Computed values

| formula | symmetry | system | method | remark | result |
|---|---|---|---|---|---|
| InGaZnO$_4$ (amorphous) | - | O atom (bonded to 1 Ga and 3 Zn; 2.79 Å from the defect) at interstitial H (charge -1; as H on metal; nearest metals In at 1.8 Å, Zn at 2.0 Å, Ga at 2.9 Å, Ga at 3.0 Å and Ga at 3.2 Å) | r2SCAN meta-GGA | not checked against measurements; a learned potential made the glass; usually not the lowest form at this charge; includes a lasting rearrangement of the glass; without the cell's charged background, about 0.2 eV higher per unit of positive charge; with the core hole its sign may differ | ΔE$_B$(O 1s, initial state) with respect to the pristine-film O average 0.29 eV; O 1s BE shift (initial state only, same atom, defective minus pristine) -0.06 eV |
| gas-phase reaction MgEt2 → MgHEt + C2H4 | - | - | ωB97M-V//PBE0-D3(BJ) | not checked against measurements | reaction enthalpy change, ΔH$_{rxn}$ (298 K) 93.5 kJ mol⁻¹; Gibbs free energy of reaction at 298 K and 1 bar 52 kJ mol⁻¹; Gibbs free energy of reaction at 500 K and 1 bar 21 kJ mol⁻¹; Gibbs free energy of reaction at 700 K and 1 bar -9 kJ mol⁻¹ |
| GaAs | P6$_3$mc | glide on (0001) with slip vector 1/3[2$\bar{1}$$\bar{1}$0], in the shuffle set | r2SCAN meta-GGA | not checked against measurements | unstable stacking fault energy γ$_{usf}$ with in-plane relaxation also allowed 1256 mJ/m²; fractional slip displacement at the energy maximum, with lateral as well as normal relaxation 0.5 |
| SiH$_2$(OH)-Ge(GeH$_3$)$_3$ dissolved in water | - | before any attack on the bond shown by the dash | ωB97M-V/SMD//B3LYP-D4 | - | Wiberg bond index (WBI) for the Si-Ge bond to the departing group 0.94; intrinsic atomic orbital (IAO) charge on the Si center 0.93 e; IAO partial charge of the leaving germanium atom -0.20 e; orbital energy of the HOMO -9.158 eV; orbital energy of the possibly diffuse LUMO 0.782 eV |